Computed values

r2SCAN+rVV10 run on clean W(110) surface, reaction MoO2Cl2 → MoO2Cl* + Cl* at a full inhibitor layer of trimethoxy(propyl)silane (bound by Si(nPr)(OMe)3 → SiC5H13O2* + CH2O* + ½ H2; 2.0 per nm²), less one molecule per cell,, in-plane cell area 1.48 nm² (remark: not checked against measurements; the reference layer relaxed to a lower form) finished: reaction energy (from the separated reactants to the adsorbed products) = -5.37 eV
rev-vdW-DF2//r2SCAN+rVV10 run on a-SiO₂ with a surface OH coverage of 4.1 per nm², reaction O-[C5H13O2Si]* + MoCl5 → O-MoCl4* + [C5H13O2Si]Cl at a full inhibitor layer of trimethoxy(propyl)silane (bound by Si(nPr)(OMe)3 + H* → SiC5H13O2* + CH4O; 2.8 per nm²), in-plane cell area 1.45 nm² (remark: not checked against measurements; one patch of a glass that a learned potential made; the separated products may be too high; the slab has a lower form) finished: reaction energy (from the separated reactants to the separated products) = -0.16 eV
RPBE//rev-vdW-DF2 run on cyclo[C(CC)CHCHC(CH₂)CHCH](ads) + O(ads) → cyclo[C(CC)CHCHC(CH)CHCH](ads) + OH(ads) on Ru(0001) (remark: not checked against measurements) finished: reaction energy (each species adsorbed separately) = 0.73 eV
RPBE//r2SCAN+rVV10 run on bare Mo(110), reaction Hf(OtBu)4 → C16H35HfO4* + H* (by C-H scission; Hf(OtBu)4 = tetrakis(tert-butoxo)hafnium), 1.54 nm² cell (remark: not checked against measurements) finished: reaction energy (from the separated reactants to the adsorbed products) = 1.20 eV
RPBE//rev-vdW-DF2 run on reaction Rh(acac)2* → Rh(CH3C(O)CHC(CH2)O)(acac)* + H* on Si-terminated MnP-type RhSi(011) (axes b < a < c), acac: acetylacetonate (remark: this method puts whole depositions too far uphill) finished: reaction energy (each species adsorbed separately) = 0.46 eV
rev-vdW-DF2//r2SCAN+rVV10 run on otherwise H-covered Si(110), reaction GaCl3(g) → GaCl2* + Cl* (dissociative adsorption) at two bonded surface atoms (bare Si and bare Si), 1.25 nm² cell (remark: not checked against measurements) finished: reaction energy (from the separated reactants to the product) = -2.67 eV
rev-vdW-DF2 run on reaction Ti(N(CH3)2)3(Cp)* → Ti(cyclo[CCHCHCHCH])(N(CH3)2)3* + H* on Si-terminated C49-TiSi2(021) (axes a < c < b) (remark: this method puts whole depositions too far uphill) finished: reaction energy (each species adsorbed separately) = -0.51 eV
RPBE//rev-vdW-DF2 run on elementary step *Al(acac)I2 → *AlI₂ + *acac on RhAl(110) (Al/Rh-terminated), acac: acetylacetonate (remark: this method puts whole depositions too far uphill; an adsorbate has partly split; a pose with a barely broken bond is lower) finished: reaction energy (each species adsorbed separately) = 2.10 eV
r2SCAN+rVV10 run on NH₂/NH-terminated amorphous Si₃N₄ (4.3 NH₂/nm², 4.3 NH/nm²), reaction N-H* + SiH3Cl → N-SiH3* + HCl, in-plane cell area 1.16 nm² (remark: not checked against measurements; its edge-sharing tetrahedra may be unusually reactive; one patch of a glass that a learned potential made; the adsorbed by-product has given its proton to another atom; the slab has a lower form) finished: reaction energy (from the separated reactants to the adsorbed products) = -0.91 eV, desorption energy of the gaseous product = 1.12 eV
optB88-vdW//rev-vdW-DF2 run on surface reaction Ti(CH₃CH(CH₂)CH₃)F₃(ads) → TiF₃(ads) + CH₃CH(CH₂)CH₃(ads) on Al-terminated Al₃Ti(110) (remark: this method puts whole depositions too far uphill) finished: reaction energy (each species adsorbed separately) = 0.56 eV
rev-vdW-DF2 run on dissociation step *Ir(C₂H₄)F₅ → *IrF₅ + *C₂H₄ on the (111) facet of Ir (remark: this method puts whole depositions too far uphill) finished: reaction energy (each species adsorbed separately) = -0.27 eV
rev-vdW-DF2 run on Ti(NH₂)F₄(ads) → Ti(NH₂)F₃(ads) + F(ads) on TiN(100) with mixed N/Ti termination (remark: this method puts whole depositions too far uphill) finished: reaction energy (each species adsorbed separately) = -0.07 eV